DFT results

bare W(110) slab, reaction AlEt3 → AlEt2* + Et* (AlEt3 = triethylaluminium) at a full inhibitor layer of (dimethylamino)trimethylsilane (bound by SiMe3(NMe2) → SiC5H14N* + ½ H2; 2.0 per nm²), less one molecule per cell,, 1.48 nm² supercell by r²SCAN+rVV10 → Al–C distance between the reacting atoms in the transition state 2.66 Å, Al–W distance between the reacting atoms in the transition state 2.70 Å, C–W distance between the reacting atoms in the transition state 2.27 Å
decomposition CH<sub>3</sub>CNCH<sub>2</sub>* → CH<sub>3</sub>CNCH* + H* over Ni-terminated δ-Ni<sub>2</sub>Si(100), indexed with b < a < c by optB88-vdW//rev-vdW-DF2 (remark: the same calculation in rev-vdW-DF2 missed its lab check) → energy barrier for the surface reaction from the adsorbed initial state 0.86 eV
cubic zirconium mononitride [Fm-3m, No. 225], freestanding (111) thin film (t = 1.72 nm), thickness 13 atomic layers, two Zr-terminated surfaces, T = 300 K, I ∥ [10-1] by r2SCAN meta-GGA (remark: not checked against measurements; magnetic here, unlike the bulk, perhaps spuriously; functionals differ widely on its moments) → ballistic electrical conductance per unit transverse length 13.9 G₀/nm, Sharvin conductance per unit area 0.625 ×10¹⁵ S/m², ballistic G/A as a fraction of the bulk value 0.554, conductivity relative to bulk at the same constant relaxation time 0.272, ratio of majority-spin to total ballistic conductance 44 %
the reaction NH3* + O* → NH2* + OH* on Si-terminated C49-TiSi2(021) (axes a < c < b) by optB88-vdW//rev-vdW-DF2 (remark: not checked against measurements) → energy of reaction with all species adsorbed separately -0.57 eV
gaseous Cu(CH3C(O)CHC(CH2)O)(acac), acac: acetylacetonate by r²SCAN-D4//ωB97X-D3(BJ) (remark: the singlet is spin-contaminated, so the true gap may be twice this) → singlet energy relative to the triplet 2.9 kJ/mol
amorphous In-Ga-Zn oxide (In:Ga:Zn = 5:1:6), Zn atom (with a share of the trapped electrons; neighbours O at 2.00, 2.24 and 2.26 Å; H at 1.67 Å; nearest metal Zn at 2.46 Å; 1.67 Å from the defect) at an O vacancy holding one H (charge -1; as H on metal; the missing O was bonded to 1 In and 3 Zn; nearest metals Zn at 1.6 Å, Zn at 1.8 Å, In at 2.0 Å, Zn at 2.2 Å and Zn at 3.1 Å) by HSE06 ΔSCF on r²SCAN geometries (remark: not checked against measurements; a learned potential made the glass; it may ionize in a larger cell; metals trap two of the electrons, and in HSE06 such forms are almost never as stable as charge +1; without the cell's charged background, about 0.2 eV higher per unit of positive charge) → ΔBE(Zn 2p) relative to the Zn mean in the defect-free film -0.46 eV
clean NiSi(010) surface (indexed in Pnma with b as the shortest axis), S atom (in SH; bonded to H, and to Si of the surface) of reacted H2S (split into SH (on Si) and H (on Si)), coverage = 0.89/nm2 by RPBE ΔSCF on r²SCAN+rVV10 geometries (remark: not checked against measurements; the thin slab distorts; the surface is metastable, as it has a lower form; other products may be lower) → XPS chemical shift of S 2p3/2 vs. S bonded to 2 H in H<sub>2</sub>S(g) (adsorbate-free surface work function added) -3.57 eV
amorphous Si3N4 with 4.3 NH2 and 4.3 NH per nm², reaction [C2H3O2]* + Ru(dmbd)(CO)3 → [C2H3O2]Ru(dmbd)(CO)2* + CO (Ru(dmbd)(CO)3 = tricarbonyl(2,3-dimethylbutadiene)ruthenium) at a full inhibitor layer of acetic acid (bound by AcOH + NH2* → C2H3O2* + NH3; 4.3 per nm²), less one molecule per cell,, 1.16 nm² cell by ωB97M-V//r²SCAN+rVV10 (remark: not checked against measurements; its edge-sharing tetrahedra may be unusually reactive; one patch of a glass that a learned potential made; the slab has a lower form) → E(adsorbed products) − E(separated reactants) 0.34 eV, net reaction energy with reactants and products at infinite separation 0.61 eV